| Crystal | Space group | Case | Theory | Remark | Result |
|---|---|---|---|---|---|
| zinc-blende GaAs | F-43m | Ga on As's site next to Mg on Ga's site, charge -1 | r2SCAN | such values missed their lab check, which had only other elements; one k-point can split like atoms by about 0.3 eV | Ga 2p binding energy shift relative to defect-free bulk in the initial-state approximation (single atom 1.5 Å from the defect centre) -0.98 eV; Ga 2p binding-energy shift from the defect-free crystal in the initial-state approximation (average of 2 atoms 2.9 Å from the defect center) -0.73 eV; Ga 2p binding energy shift relative to defect-free bulk in the initial-state approximation (single atom 3.0 Å from the defect centre) -0.75 eV; Ga 2p binding-energy shift from the defect-free crystal in the initial-state approximation (average of 2 atoms 4.3 Å from the defect center) -0.29 eV; Ga 2p binding-energy shift from the defect-free crystal in the initial-state approximation (average of 3 atoms 5.2 Å from the defect center) -0.15 eV |
| non-crystalline Ga-Zn oxide of metal composition Ga:Zn = 5:1 | - | Zn atom (neighbours O at 1.90, 1.91 and 1.94 Å; nearest metal Ga at 3.04 Å; 4.52 Å from the defect) at an O vacancy with one H 2.9 Å away (charge 0; as H on metal; the missing O was bonded to 3 Ga; the metals nearest to the vacant site are Ga at 1.7 Å, Ga at 1.8 Å, Ga at 2.2 Å, Ga at 3.4 Å and Ga at 3.4 Å) | LAK on r2SCAN geometries | a learned potential made the glass; this form is never the stable one in HSE06 | site-projected s spin magnetisation (PAW sphere) 0.003 electrons; p-projected spin density integrated over the atomic PAW sphere 0.003 electrons; d contribution to the atomic spin moment inside the PAW sphere 0.003 electrons |
| single Cu atom adsorbed at a close-packed step of Au(100) | - | - | r2SCAN+rVV10 | - | energy change for attachment to the step from the lower terrace, relative to the terrace site -0.176 eV |
| Si(001) with a SiO2 interlayer under HfO2 (model 2) | - | added F atom (bonded to 1 Si at 1.60 Å; 0.7 Å into the amorphous SiO2 from the Si/SiO2 interface at the channel's upper face) at a Si dangling bond (backed by two Si and one O) with added F (charge 0; 0.1 Å into the amorphous SiO2 from the Si/SiO2 interface at the channel's upper face) in a stack | HSE06 | one small model of the interface | ground-state intrinsic atomic orbital (IAO) charge on the fluorine atom -0.54 e |